ScPdSn (P-62c) (r2SCAN structure) was studied in r²SCAN + Boltzmann transport with a constant mean free path (remark: this method missed its lab check; the bands' parts of the mean Hall coefficient nearly cancel, so unequal scattering could change even its sign; so anisotropic that a polycrystal's value can lie far from the mean), where its single-band carrier concentration at 295 K from the absolute value of the mean RH equals 3.03 ×10²² cm⁻³ and its Hall mobility μH at 295 K per nanometer of mean free path equals 0.494 cm²/Vs.
BaCu8As4 (I4/m) (r2SCAN structure) was studied in HSE06 + Boltzmann transport with a constant mean free path (remark: the same calculation in r2SCAN missed its lab check; so anisotropic that a polycrystal's value can lie far from the mean), where its single-band carrier concentration at 295 K from the absolute value of the mean RH equals 1.44 ×10²² cm⁻³ and its Hall mobility μH at 295 K per nanometer of mean free path equals 1.84 cm²/Vs.